Computed values

- RbKCu₂Te₂ (Cm): r2SCAN net magnetic moment μ 0.00 Bohr magnetons per atom
- SnS₂ (I-42d): r2SCAN+rVV10 net magnetic moment μ 0.00 Bohr magnetons per atom
- RbNbSeS (P63mc): r2SCAN+rVV10 net magnetic moment μ 0.00 Bohr magnetons per atom
- Ti₃Mo₂N₅ (P6₃/mmc): r2SCAN net magnetic moment μ 0.00 Bohr magnetons per atom
- Mn3Nb8O16 (Pmna): r2SCAN net magnetic moment μ 0.00 Bohr magnetons per atom
- HfZr₂Ni₂ (Pnnm): r2SCAN net magnetic moment μ 0.00 Bohr magnetons per atom
- bixbyite In2O3 (Ia-3): HSE06 net magnetic moment μ 0.00 Bohr magnetons per atom
- Mg4Sc5In3S16 (P2): r2SCAN+rVV10 net magnetic moment μ 0.00 Bohr magnetons per atom
- Gd₃ErTi₄O₁₄ (R-3m): r2SCAN (remark: 4f moments left out; the magnetic order is undecided) net magnetic moment μ 0.32 Bohr magnetons per atom
- Cs₂Mg₄SiF₁₄ (C2/m): r2SCAN net magnetic moment μ 0.00 Bohr magnetons per atom
- LiIn₂SbTe₂ (I-4m2): r2SCAN+rVV10 net magnetic moment μ 0.00 Bohr magnetons per atom
- Ge₂As₂Te₅ (P6₃mc): rev-vdW-DF2 net magnetic moment μ 0.00 Bohr magnetons per atom
- Ir₁₄Zn₁₄B (P3): revTPSS net magnetic moment μ 0.00 Bohr magnetons per atom
- AgIn15Sn16O56 (R-3m): r2SCAN net magnetic moment μ 0.00 Bohr magnetons per atom
- Be₇H₄Te₅ (P1): r2SCANh net magnetic moment μ 0.00 Bohr magnetons per atom
- Bi₆Se (R-3m): r2SCAN+D4 net magnetic moment μ 0.00 Bohr magnetons per atom
- KGe3As3 (C2/m): r2SCAN+rVV10 net magnetic moment μ 0.00 Bohr magnetons per atom
- Zr₁₀Pb₃B₁₆ (P-6m2): r2SCAN net magnetic moment μ 0.00 Bohr magnetons per atom
- MgGa2I8 (C2/m): r2SCAN+rVV10 net magnetic moment μ 0.00 Bohr magnetons per atom
- La27As22Te7 (C2/m): r2SCAN+rVV10 net magnetic moment μ 0.00 Bohr magnetons per atom
- Ni₁₅O₁₆ (R-3m): r2SCAN (remark: the magnetic order is undecided) net magnetic moment μ 0.00 Bohr magnetons per atom
- CsZnAlTe3 (P2221): HSE06+D3 net magnetic moment μ 0.00 Bohr magnetons per atom
- Mg₁₂TeS₁₁ (P2₁/m): r2SCAN net magnetic moment μ 0.00 Bohr magnetons per atom
- TiMnAs (Pnma): r2SCAN net magnetic moment μ 0.69 Bohr magnetons per atom